Simulation summary

Crystal	Symmetry	System	Theory	Remark	Result
titanite-type CaGe$_2$O$_5$	C2/c	hole-type charge carriers	HSE06+SOC	-	(PF/τ)_max (300 K) 16 ×10¹⁰ W/(m K² s); (PF/τ)_max (600 K) 25 ×10¹⁰ W/(m K² s); (PF/τ)_max (900 K) 27 ×10¹⁰ W/(m K² s)
LiU$_3$O$_8$	Amm2	at 600 K	r2SCAN+U	-	median phonon group velocity (heat-carrying modes, κ$_{max}$ direction) 3.5 km/s; median phonon lifetime (heat-carrying modes, κ$_{max}$ direction) 3.2 ps
BaIn	Cmcm	hole-type charge carriers	r2SCAN+SOC	The undoped crystal's own electrons and holes change the coefficient by 10 μV/K or more up to 10²¹ per cm³ at 300 K, up to 10²¹ at 600 K and up to 10²¹ at 900 K, and the second set's often at heavier doping and lower temperature too. Those values, of which some even have their sign reversed, hang on the overlap, and on giving electrons and holes the same relaxation time. r2SCAN can close a real gap. HSE06 gives these bands no gap	S (900 K, doping 1e+18 cm⁻³) -12 μV K⁻¹; S (900 K, doping 1e+19 cm⁻³) -12 μV K⁻¹; S (900 K, doping 1e+20 cm⁻³) -10 μV K⁻¹; S (900 K, doping 1e+21 cm⁻³) -2 μV K⁻¹
Nd$_3$BeCrS$_7$	P6$_3$	-	r2SCAN	-	specific heat at constant volume at 298 K 0.371 J g⁻¹ K⁻¹